Q: What does r²SCAN on HSE06 geometries give for interstitial F complexed with substitutional C (Fᵢ–C_{Si}) in elemental silicon (Si) (charge 0, spin 1/2, about Cs symmetry, nucleus: Si with 4 Si at 2.33 to 2.39 Å, 2.39 Å from the atom with the most spin, mean of 2 alike) (remark: this charge is never the stable one; probably depends on the cell's size)?
A: The integrated spin magnetization in the atom's Voronoi volume is 0.041 electrons.

Q: What does DD-PBE0 on HSE06 geometries give for interstitial O complexed with a C interstitial (Oᵢ–Cᵢ) in 4H-carborundum (space group P6₃mc) (4H polytype, charge -1, spin 1/2, about Cs symmetry, nucleus: Si with 4 C at 1.76 to 1.89 Å, 1.76 Å from the atom with the most spin)?
A: The integrated spin magnetization in the atom's Voronoi volume is 0.013 electrons.

Q: What does PBEsol on HSE06 geometries give for a substitutional Fe impurity at the Sn site (Fe_{Sn}) in tetragonal rutile tin(IV) oxide (charge +1, spin 3/2, about D2h symmetry, nucleus: Sn with 6 O at 2.06 to 2.09 Å, 5.86 Å from the atom with the most spin, mean of 4 alike) (remark: the ground state is unsure)?
A: The integrated spin magnetization in the atom's Voronoi volume is 0.001 electrons.

Task: estimate the PBEsol on HSE06 geometries result for a substitutional S impurity at the O site (S_{O}) in m-hafnium(IV) oxide (charge -1, spin 1/2, on the O site with 3 Hf at a mean 2.08 Å, about C1 symmetry, nucleus: Hf with 7 O at 2.06 to 2.27 Å, 3.13 Å from the atom with the most spin).
Answer: integrated spin magnetization in the atom's Voronoi volume 0.151 electrons

Q: What does r²SCAN on HSE06 geometries give for a vacant N site complexed with a substitutional P impurity at the Si site (Va_{N}–P_{Si}) in beta-trisilicon tetranitride (charge -1, spin 1/2, on the N site with 3 Si at a mean 1.74 Å, about C1 symmetry, nucleus: Si with 4 N at 1.71 to 1.74 Å, 3.03 Å from the atom with the most spin) (remark: this charge is never the stable one)?
A: The integrated spin magnetization in the atom's Voronoi volume is 0.012 electrons.

Task: estimate the r²SCAN on HSE06 geometries result for a vacant Si site (Va_{Si}) in alpha-quartz silicon(IV) oxide (space group P3₂21) (charge -3, spin 1/2, about C1 symmetry, nucleus: Si with 4 O at 1.57 to 1.66 Å, 3.75 Å from the atom with the most spin) (remark: HSE06, which gave the structure, may spread the hole too far).
Answer: integrated spin magnetization in the atom's Voronoi volume 0.013 electrons

Q: What does r²SCAN on HSE06 geometries give for F on O's site next to interstitial H in monoclinic ZrO2 (space group P21/c) (charge +1, spin 1/2, on the O site with 3 Zr at a mean 2.09 Å, about C1 symmetry, nucleus: Zr with 7 O at 2.08 to 2.25 Å, 3.25 Å from the atom with the most spin) (remark: this charge is never the stable one)?
A: The integrated spin magnetization in the atom's Voronoi volume is 0.127 electrons.

Q: What does DD-PBE0 on HSE06 geometries give for a vacant Ge site (Va_{Ge}) in zinc-blende SiGe (space group F4̄3m) (an ordered alloy, charge -3, spin 1/2, about C2v symmetry, nucleus: Si with 3 Ge at 2.44 to 2.46 Å, 3.1 Å from the atom with the most spin, mean of 2 alike) (remark: a lower, rearranged state exists; the state is in doubt)?
A: The integrated spin magnetization in the atom's Voronoi volume is 0.013 electrons.

Task: estimate the PBEsol on HSE06 geometries result for a vacant O site complexed with a N-on-O antisite (Va_{O}–N_{O}) in sinoite (disilicon dinitride oxide) (charge +2, spin 1/2, about Cs symmetry, nucleus: Si with 1 O at 1.61 Å and 3 N at 1.70 to 1.75 Å, 4.18 Å from the atom with the most spin, mean of 2 alike).
Answer: integrated spin magnetization in the atom's Voronoi volume 0.004 electrons

Task: estimate the r²SCAN on HSE06 geometries result for a substitutional C impurity at the La site (C_{La}) in hexagonal lanthanum sesquioxide (charge +3, spin 1, about C1 symmetry, nucleus: C with 3 O at 1.28 to 1.31 Å and 2 La at 3.10 to 3.21 Å, part of the defect, 3.82 Å from the atom with the most spin) (remark: a lower, rearranged state exists; not fully relaxed).
Answer: integrated spin magnetization in the atom's Voronoi volume -0.003 electrons

Task: estimate the PBEsol on HSE06 geometries result for a vacancy of Hf in HfSiO4 (space group I41/amd) (charge +2, spin 1, about C2 symmetry, nucleus: Si with 4 O at 1.62 to 1.63 Å, 3.38 Å from the atom with the most spin) (remark: the state is in doubt).
Answer: integrated spin magnetization in the atom's Voronoi volume 0.000 electrons